First-principles data

Task: estimate the DFT-PBEsol result for B4AsP3 (P-43m).
Answer: B_0 163 GPa

Task: estimate the r²SCAN+SOC result for TiIrZn2(110) surface (F-43m) (thickness t = 8.6 Å) (remark: doubtful: the cells may differ in a second way, such as a distortion that only some of them made, so their differences needn't come from the stated change).
Answer: density of states N(E) averaged over approximately E_F ± 0.2 eV 0.557 states/eV per atom

Q: What does BEEF-vdW give for a neutral vacancy on the rhodium sublattice in RhCo2Al4 (R-3m) (28 atoms per supercell)?
A: The density of states N(E) averaged over approximately E_F ± 0.4 eV is 0.619 states/eV per atom.

Task: estimate the optPBE-vdW result for the (100) facet of actinium oxychloride (AcOCl) (P4/nmm) (thickness t = 8.4 Å).
Answer: E_vac − E_VBM 5.6 eV

Task: estimate the DFT-PBEsol result for a neutral vacancy on the silver sublattice (site 2 of 2) in CsRbAg2HfSe4 (P2) (pure-element reservoirs, 36-atom supercell).
Answer: formation enthalpy 1.3 eV

Q: What does HISS give for mercury at the indium position (site 2 of 2) in NaScIn2Cl6 (R3) (1-in-8 replacement)?
A: The calculated widest band gap in the vicinity of the Fermi level is 2.230 eV, the calculated highest occupied to lowest unoccupied eigenvalue gap is 1.677 eV, the total spin magnetic moment of the cell is 1 μB and the maximum site-projected spin moment is 0.535 μB.

Q: What does r²SCAN+D3(BJ) give for AlGa3Ge4Se4 (Pm)?
A: The ΔH_f is -0.5 eV per atom.

Q: What does optB86b-vdW give for a neutral V vacancy in VIr7 (Fm-3m) (32-atom cell, Ir-rich) (remark: doubtful: it includes the strain energy of another functional's geometry)?
A: The formation enthalpy is 1.2 eV.